Computed values

crystal & space group & theory & result \\
\hline
Ca3 In2 Ni4 & C2/m & r2SCAN meta-GGA & width of the photon-energy range with hyperbolic dispersion 0.00 eV; interband ε_2 averaged over 800–2500 nm 24 \\
Cd1 Se5 Zn4 & R3m & r2SCAN meta-GGA & conduction-band effective mass parallel to the ab plane 0.13 m0; electron effective mass m_e* along the c direction 0.13 m0 \\
Rh2GeSb & P21/m & r2SCAN meta-GGA & enthalpy of formation -0.55 eV/atom \\
Cd2 Fe1 O6 Sb1 & R3 & r2SCAN+U & average partial charge on cadmium by Bader partitioning 1.34 e; average partial charge on iron by Bader partitioning 1.93 e; average partial charge on antimony by Bader partitioning 3.02 e; average partial charge on oxygen by Bader partitioning -1.27 e \\